First-principles data

According to DFT-LDA, 12H-cadmium(II) iodide in P-3m1, No. 164 has a formation energy of -1.01 eV per atom. In experiments on CdI2 (phase not stated), the formation enthalpy is -48.4 kcal/mol (298 K).
According to HSE06 hybrid DFT, the (11-20) surface of SrIn2P2 in R-3m, No. 166 (8.2 Å thick film) has a calculated smallest direct gap of 1.022 eV.
According to HSE06 hybrid DFT, Sn incorporated on the Ag sublattice (Sn_Ag) in B11 TiAg in P4/nmm, No. 129 (1 in every 16 substituted) has a density of states within about 0.4 eV of the Fermi level of 0.349 states/eV per atom.
At the r2SCAN meta-GGA level, the (10-10) surface of AuCoO2 in R-3m, No. 166 (8.3 Å thick film) shows a surface energy of 1.94 J/m².
At the PBEsol+DMFT level, HfNiSi2 in P21/m shows a calculated band gap of 0.00 eV.
At the HSE06 hybrid DFT level, a neutral Te interstitial in Zn6S3Se2Te in Cm (36-atom cell) shows a calculated widest gap near the Fermi level of 1.889 eV and a calculated gap between filled and empty levels of 1.889 eV.
According to DFT (PBEsol), SrMgLaIn in P4mm, No. 99 has a lowest optical phonon at the zone centre (negative if imaginary) of 78.32 cm⁻¹.
At the SG4 level, a neutral missing Pt atom (v_Pt) (next to 2 Cu and 10 Pt) in Pt8Cu in I4/mmm, No. 139 (simulation box of 27 atoms) shows a density of states within about 0.4 eV of the Fermi level of 1.329 states/eV per atom.